We ran r²SCAN on BeZn2MgTe4 [#7] and found that its bulk modulus is 48 GPa.
When Sc5Hf2Ta3Os10 [I4/mmm] is calculated with GGA-PBEsol, the bulk modulus is 236 GPa.
When BiAlAsO6B [#1] is calculated with r²SCAN, the bulk modulus is 29 GPa.
When Ta4FeCo3Ge4 [P-43m] is calculated with r²SCAN, the bulk modulus is 200 GPa.
When Ta5O8 [#83] is calculated with r²SCAN+rVV10, the bulk modulus is 204 GPa.
When Li4Ag5CuCd4In10S24 [P1] is calculated with r²SCAN+rVV10, the bulk modulus is 54 GPa.
When TiHfBa2O6 [#225] is calculated with r²SCAN, the bulk modulus is 176 GPa.
When Ni3GeV4O16 [#12] is calculated with r²SCAN+U, the bulk modulus is 101 GPa.